extra Co atom in methyl-doped organosilicate glass (SiCOH) at one CH3 to three Si, charge +1, Fermi level at mid-gap, mean over cells' lowest sites
functional: r²SCAN+rVV10 on r²SCAN geometries
remark: not checked against measurements; the glass is a bond-switching model
solution energy (against bulk Co): 2.69 eV
solution energy (against a free Co atom): -2.20 eV

amorphous indium-zinc oxide (1:5 In:Zn), O atom (bonded to 4 Zn; 2.97 Å from the defect) at an O vacancy (charge +2; the missing O was bonded to 4 Zn; nearest metals Zn at 1.9 Å, Zn at 2.2 Å, Zn at 2.5 Å, Zn at 2.5 Å and Zn at 3.3 Å)
functional: DFT-r2SCAN
remark: such values missed their lab check; a learned potential made the glass
quadrupole coupling C_Q of ¹⁷O: -2.27 MHz
field-gradient asymmetry η: 0.53

bare RuO2(110), ordered monolayer of the sulfonic acid C4H10O3S (R-SO3H → RSO3* + H*, R = butyl, H* on a surface anion), 3.4 molecules per nm², 2 per cell
functional: r²SCAN+rVV10 on rev-vdW-DF2 geometries
remark: not checked against measurements; r2SCAN+rVV10's magnetism here may be an artefact; without spin, though the layer may be magnetic
reaction energy per molecule (from the uncoated surface and the gas, negative if favourable): -3.09 eV

ZrCl$_4$ on clean 4H-SiC(11$\bar{2}$0), coverage 0.93 per nm², intact
functional: r²SCAN+rVV10
net Bader charge on the adsorbate: -0.35 e
vacuum level shift on adsorption: -0.16 eV